Simulation summary

Task: estimate the r2SCAN+rVV10 with HSE06 band edges result for a substitutional As impurity at the Se site in Ga2TeSe4 (I4/m, #87) (Δμ at the growth limit of lowest defect ΔH_f).
Answer: defect formation energy at the valence band maximum (q = +1) 1.43 eV, defect formation energy at the valence band maximum (q = 0) 1.56 eV and defect formation energy at the valence band maximum (q = -1) 2.03 eV

Task: estimate the r2SCAN result for the (0001) surface plane of DyCuPb (P63mc, #186) (terminated by a half layer of Dy, with Cu beneath and, on the other side, terminated by a half layer of Dy, with Pb beneath).
Answer: mean surface excess energy per unit area 1.39 J/m² and mean tensile surface stress averaged over in-plane directions 0.2 N/m

Q: What does r2SCAN with HSE06 band edges give for a substitutional Mg impurity at the Y site in YCuSe2 (C2/m, #12) (Δμ at the growth limit of lowest defect ΔH_f)?
A: The defect formation energy at the valence band maximum (q = 0) is 1.14 eV and the defect formation energy at the valence band maximum (q = -1) is 1.18 eV.

Q: What does r2SCAN with HSE06 band edges give for interstitial H in Ag2AlBSe4 (I-4)?
A: The charge-state transition level (+/−) referenced to the VBM is 0.90 eV and the charge-state transition level (+/−) under the CBM is 1.47 eV.